Computed values

r²SCAN, for the best-conducting or the mean polarisation predicts that Na3CaSi8 (space group P-4m2, #115) (remark: above a zero of ε1 at 2.16 eV that is too damped to count) has a lowest plasmon energy ħω_p (highest-conductivity or averaged polarization) of 15.20 eV.

DD-r²SCANH with spin-orbit coupling gives TeSe (space group P3221) an excess of the smallest direct bandgap over the fundamental bandgap at the DD-r2SCANH level of 0.03 eV.

strained cells' stresses (r²SCAN+rVV10) gives Tl2InGaTe4 (space group P4/nbm, #125) a longitudinal elastic modulus (AMSET input) of 49 GPa.

r²SCAN+rVV10 gives ordered Mg0.5Cd0.5In (space group P4/mmm, #123) a ΔHf of -0.1 eV atom⁻¹.

r2SCAN predicts that Ga2BiSb2 (space group R3m) has a ΔHf of -0.1 eV atom⁻¹.

r2SCAN gives Ca2Mg(CO3)3 (space group C2, #5) a shear modulus of 37 GPa and a modulus of elasticity of 95 GPa.

r2SCAN predicts that TaCoNiB2 (space group I-4m2, #119) has a K0 of 309 GPa.

r²SCAN+D4 gives Hf3TeSe5 (space group P31m, #157) a ΔHf of -1.5 eV atom⁻¹.

Boltzmann equation in r²SCAN gives K4ZnGa12P10 (space group I-43m, #217) (temperature: 300) a mean fractional phonon linewidth at T = 300 K from r²SCAN Boltzmann transport calculations of 1.15 %.

r2SCAN gives SrIr2O7 (space group Imma) a mean atomic volume of 14 A^3/atom.

r2SCAN predicts that CsIO3 (space group R3m) has an ε∞ (r2SCAN) of 3.19.

In experiments on MnAl2O4 (spinel, Fd-3m), the density is 4.04 g/cm³ (X-ray density). r²SCAN+U gives MnAl2O4 (space group Pnma) a density of 3.90 g/cm^3 and a signed distance to the hull of all other phases (positive above) of 95 meV/atom.

HSE06 predicts that Mg2InSbN4 (space group I-42m, #121) has a calculated bandgap energy of 2.1 eV.

r²SCANh gives Mg3ZnSi3As6Te (space group R3) (remark: without LO-TO splitting) a highest-frequency Γ mode without LO–TO splitting of 403 cm-1.

phonons at Γ and the response to a field (r²SCAN+rVV10) gives Sn13Te10S3 (space group R3) (temperature: 300, bands: hse06, carriers: holes, doping: 19) a total (electronic + ionic) dielectric constant passed to AMSET of 169.4 and a ħω_po of 16 meV.

r2SCAN predicts that Na2TaNbO4 (space group Pm, #6) has a ΔHf of -2.3 eV atom⁻¹.

r2SCAN gives Sc21Zr6N26 (space group R-3m, #166) a minimum plasma energy over polarizations of 3.67 eV, a ratio of the second-largest to the largest principal plasma energy of 0.92, a solar absorptance of a flat surface of 54 %, a light transmittance τv of a layer of thickness 200 nm under daylight illumination of 12 %, a localized surface plasmon resonance quality factor −ε1/ε2 at 555 nm of 0.00 and a reflectivity at 555 nm of 10 %.

PBEsol predicts that the (11-20) facet of La5CuBi3 (space group P6_3/mcm, #193) has an electron work function of 3.4 eV.

r2SCAN predicts that TiBeB (space group P6_3/mmc, #194) has a minimum over directions of the r2SCAN phonon-limited resistivity ρ at 300 K of 14.00 μΩ cm, a resistivity anisotropy ρ_max/ρ_min (r2SCAN) of 1.00, a ρph(77 K) from Ziman's resistivity formula of 0.78 μΩ cm, a temperature coefficient of the phonon-limited resistivity at 300 K in r2SCAN of 0.478 % per K, an electron transport lifetime τtr at 300 K (Drude model, r2SCAN) of 12.1 fs and a plasma energy ħω_p (r2SCAN) of 5.37 eV.

rev-vdW-DF2 predicts that Cs2NaSbF6 (space group Fm-3m, #225) has a mean atomic volume of 19 A^3/atom.

r²SCAN+rVV10 gives ordered Hg0.5Cd0.5P2 (space group Pc, #7) a shear modulus of 31 GPa and a modulus of elasticity of 80 GPa.

r2SCAN gives the (10-11) facet of Ti3GeN2 (space group P6_3/mmc, #194) a surface energy σ of 1.7 J m-2.

PBEsol predicts that Li6Pd2H7 (space group Fm-3m, #225) has a K0 of 67 GPa.

r2SCAN gives KZnGa2P3 (space group Ama2, #40) a ΔHf of -0.5 eV atom⁻¹.